Simulation summary

With GFN1-xTB (tight binding), we obtain for GaAlAsP (space group #6) a mixing energy relative to GaAlAs$_2$ and GaAlP$_2$ in the Pmn21 structure of -24.78 meV/atom.